Simulation summary

Calculations on Hf$_{5}$Si$_{3}$ (P6$_{3}$/mcm, no. 193) with HSEsol yield a density of states within about 0.4 eV of the Fermi level of 0.348 states/eV per atom.
Calculations on a neutral Hf-site vacancy (V$_{\mathrm{Hf}}$) in ZnRh$_{2}$Hf (P4/mmm, no. 123) (32-atom supercell) with DFT-r2SCAN yield a density of states within about 0.4 eV of the Fermi level of 0.303 states/eV per atom.
With HSEsol, we obtain for Sr2PdCuAs2 (P-6m2) (remark: doubtful) a density of states within about 0.4 eV of the Fermi level of 0.204 states/eV per atom.
With DFT-PBEsol, we obtain for a P substitutional on C (P$_{\mathrm{C}}$) (site 1 of 3) in Nb$_{6}$C$_{3}$N (R3, no. 146) (1-in-12 replacement) a density of states within about 0.4 eV of the Fermi level of 0.436 states/eV per atom.
With MN15-L, we obtain for Ni substituting for Al in θ-Al2Cu (I4/mcm) (6.25% Ni) a density of states within about 0.4 eV of the Fermi level of 0.324 states/eV per atom.
Calculations on Ga$_{2}$Zn$_{3}$Sr (P6/mmm, no. 191) with r2SCAN+D3(BJ)-ATM yield a density of states within about 0.4 eV of the Fermi level of 0.302 states/eV per atom.
With DFT-HSE06, we obtain for an Ir substitutional on Zr (Ir$_{\mathrm{Zr}}$) in Zr$_{2}$Si (I4/mcm, no. 140) (1-in-16 replacement) a density of states within about 0.4 eV of the Fermi level of 0.436 states/eV per atom.
With HSEsol, we obtain for AlZn$_{4}$Au$_{3}$Y$_{2}$ (P$\bar{4}$m2, no. 115) a density of states within about 0.4 eV of the Fermi level of 0.391 states/eV per atom.
Calculations on a Mo substitutional on Ti (Mo$_{\mathrm{Ti}}$) in GaZn$_{2}$Ir$_{4}$Ti (P4/mmm, no. 123) (1-in-4 replacement) with r2SCAN+SOC yield a density of states within about 0.4 eV of the Fermi level of 0.226 states/eV per atom.
With r2SCAN+rVV10, we obtain for a neutral Ca-on-Ni antisite in CaNi4Au8 (C2/m) (26-atom cell) a density of states within about 0.4 eV of the Fermi level of 0.639 states/eV per atom.
Calculations on Au$_{2}$MgCa (P4/mmm, no. 123) with r2SCAN+SOC yield a density of states within about 0.4 eV of the Fermi level of 0.374 states/eV per atom.
Calculations on NbSi2 (P3112) with DFT (LDA) yield a density of states within about 0.4 eV of the Fermi level of 0.324 states/eV per atom.
Calculations on a W substitutional on Nb (W$_{\mathrm{Nb}}$) in NiAs-type NbS (1-in-24 replacement) with HISS yield a density of states within about 0.4 eV of the Fermi level of 0.474 states/eV per atom.
With DFT (LDA), we obtain for a neutral Sc vacancy in ScNbCo4 (F-43m) (24-atom cell) a density of states within about 0.4 eV of the Fermi level of 1.331 states/eV per atom.
With WC, we obtain for Sr3Mg2Au4Ga2 (P-3m1) a density of states within about 0.4 eV of the Fermi level of 0.504 states/eV per atom.
Calculations on neutral In on the As site (In$_{\mathrm{As}}$) (next to 3 Ga and 1 In) in Ga$_{3}$InN$_{2}$As$_{2}$ (Pm, no. 6) (32-atom supercell) with HISS yield a density of states within about 0.4 eV of the Fermi level of 0.143 states/eV per atom.
Calculations on a neutral La vacancy in Ca4La (R-3m) (35-atom cell) with MS-PBEl yield a density of states within about 0.4 eV of the Fermi level of 1.176 states/eV per atom.
With vdW-DF-cx, we obtain for a neutral Co-site vacancy (V$_{\mathrm{Co}}$) (6-fold site) in AlCoHf (P31m, no. 157) (27-atom supercell) a density of states within about 0.4 eV of the Fermi level of 0.682 states/eV per atom.
With BEEF-vdW, we obtain for a neutral O vacancy (next to 2 Nb) in LiBa3Nb2O9 (P-3m1) (45-atom cell) a density of states within about 0.4 eV of the Fermi level of 0.504 states/eV per atom.
Calculations on Hf12Ta8Ga11Ge (Amm2) with N12 yield a density of states within about 0.4 eV of the Fermi level of 0.526 states/eV per atom.
With DFT (LDA), we obtain for a Re substitutional on Mn (Re$_{\mathrm{Mn}}$) in Al$_{2}$MnV (P4/mmm, no. 123) (1-in-8 replacement) a density of states within about 0.4 eV of the Fermi level of 0.779 states/eV per atom, a spin polarisation near the Fermi level of -1.10 %, a net spin moment of the cell of 16.77 μB and a largest spin moment on one atom of 2.254 μB.
With DFT-r2SCAN, we obtain for Bi substituting for Al (site 2 of 2) in D022 TiAl3 (1 in 27) a density of states within about 0.4 eV of the Fermi level of 0.372 states/eV per atom.
Calculations on a neutral N-site vacancy (V$_{\mathrm{N}}$) in Nb$_{2}$CN (Cmc2$_{1}$, no. 36) (32-atom supercell) with DFT-HSE06 yield a density of states within about 0.4 eV of the Fermi level of 0.413 states/eV per atom.
Calculations on Pd6Au5In (Immm) with r2SCAN+SOC yield a density of states within about 0.4 eV of the Fermi level of 0.438 states/eV per atom.